{"compound": "4H-SiC", "system": "Ti_Si–Nᵢ pair, 4H polytype, charge 0, spin 1/2, on the quasi-cubic site of Si, about Cs symmetry, nucleus: Si with 1 N at 1.67 Å and 3 C at 1.85 to 1.86 Å, 1.67 Å from the atom with the most spin", "method": "r2SCAN on HSE06 geometries", "remark": "the isotropic part lacks core polarization", "isotropic HFCC of ²⁹Si [MHz]": 20.6, "silicon-29 dipolar hyperfine coupling constant (A∥ − A_iso)/2 [MHz]": 0.30}
{"compound": "C-type Y₂O₃", "system": "Si_Y–V_Y pair, charge -1, spin 1/2, on the Y site with 6 O at a mean 2.28 Å and the Y site with 6 O at a mean 2.28 Å, about C1 symmetry, nucleus: Si with 4 O at 1.65 to 1.69 Å, part of the defect, 3.04 Å from the atom with the most spin", "method": "DD-PBE0 on HSE06 geometries", "remark": "this charge is never the stable one; the isotropic part lacks core polarization", "isotropic HFCC of ²⁹Si [MHz]": 2.38, "silicon-29 dipolar hyperfine coupling constant (A∥ − A_iso)/2 [MHz]": -0.45}
{"compound": "Si₂N₂O", "space_group": "Cmc2₁, #36", "system": "Sc_Si, charge 0, spin 1/2, about C1 symmetry, nucleus: Si with 1 O at 1.62 Å and 3 N at 1.71 to 1.75 Å, 1.75 Å from the atom with the most spin", "method": "HSE06", "remark": "the isotropic part lacks core polarization", "isotropic HFCC of ²⁹Si [MHz]": 27.0, "silicon-29 dipolar hyperfine coupling constant (A∥ − A_iso)/2 [MHz]": 0.18}
{"compound": "Si-I", "system": "Te_Si–Te_Si pair, charge +1, spin 1/2, about C3v symmetry, nucleus: Si with 3 Si at 2.33 to 2.34 Å and 1 Te at 2.57 Å, with the most spin, mean of 3 alike", "method": "DD-PBE0 on HSE06 geometries", "remark": "probably depends on the cell's size; the isotropic part lacks core polarization", "isotropic HFCC of ²⁹Si [MHz]": -8.17, "silicon-29 dipolar hyperfine coupling constant (A∥ − A_iso)/2 [MHz]": -8.70}
{"compound": "zinc-blende Si₀.₅Ge₀.₅", "space_group": "F4̄3m, #216", "system": "Cr_Si, an ordered alloy, charge 0, spin 1, about Td symmetry, nucleus: Si with 4 Ge at 2.40 Å, 7.86 Å from the atom with the most spin, mean of 12 alike", "method": "HSE06", "remark": "may be spin-contaminated; the isotropic part lacks core polarization", "isotropic HFCC of ²⁹Si [MHz]": 2.21, "silicon-29 dipolar hyperfine coupling constant (A∥ − A_iso)/2 [MHz]": 0.69}
{"compound": "hafnon (HfSiO₄)", "system": "Cu_Hf, charge 0, spin 3/2, about Cs symmetry, nucleus: Si with 4 O at 1.57 to 1.67 Å, 3.49 Å from the atom with the most spin", "method": "PBEsol on HSE06 geometries", "remark": "a lower, rearranged state exists; the ground state is unsure; the isotropic part lacks core polarization", "isotropic HFCC of ²⁹Si [MHz]": 8.14, "silicon-29 dipolar hyperfine coupling constant (A∥ − A_iso)/2 [MHz]": -0.16}
{"compound": "beta-Si₃N₄", "system": "Ge_Si–Mg_Si pair, charge -1, spin 1/2, about Cs symmetry, nucleus: Si with 4 N at 1.72 to 1.73 Å, 1.73 Å from the atom with the most spin", "method": "HSE06", "remark": "the isotropic part lacks core polarization", "isotropic HFCC of ²⁹Si [MHz]": 29.0, "silicon-29 dipolar hyperfine coupling constant (A∥ − A_iso)/2 [MHz]": 0.37}
{"compound": "alpha-Al₂O₃", "space_group": "R3̄c, #167", "system": "Si_Al–Si_Al pair, charge -1, spin 1/2, about C3 symmetry, nucleus: Si with 3 O at 1.63 Å and 1 Si at 2.15 Å, part of the defect, 2.15 Å from the atom with the most spin", "method": "PBEsol on HSE06 geometries", "remark": "this charge is never the stable one; the isotropic part lacks core polarization", "isotropic HFCC of ²⁹Si [MHz]": -13.1, "silicon-29 dipolar hyperfine coupling constant (A∥ − A_iso)/2 [MHz]": -1.55}
{"compound": "ferroelectric orthorhombic HfO₂", "system": "Si_Hf–Y_Hf pair, charge 0, spin 1/2, about C1 symmetry, nucleus: Si with 4 O at 1.67 to 1.71 Å, part of the defect, 2.77 Å from the atom with the most spin", "method": "HSE06", "remark": "a lower, rearranged state exists; the electron may be partly the host's own; the isotropic part lacks core polarization", "isotropic HFCC of ²⁹Si [MHz]": 2.17, "silicon-29 dipolar hyperfine coupling constant (A∥ − A_iso)/2 [MHz]": -0.38}
{"compound": "α-quartz SiO₂", "space_group": "P3₂21, #154", "system": "F_O–Zr_Si pair, charge 0, spin 1/2, about C1 symmetry, nucleus: Si with 3 O at 1.61 to 1.62 Å and 1 F at 1.69 Å, 3.01 Å from the atom with the most spin", "method": "r2SCAN on HSE06 geometries", "remark": "this charge is never the stable one; the isotropic part lacks core polarization", "isotropic HFCC of ²⁹Si [MHz]": -131, "silicon-29 dipolar hyperfine coupling constant (A∥ − A_iso)/2 [MHz]": -12.6}